First-principles data

[MS0] Zn2PtBaSi [I4mm]: calculated band gap = 0.00 eV
[rev-vdW-DF2] RhV [Cmcm]: density of states within about 0.4 eV of the Fermi level = 0.977 states/eV per atom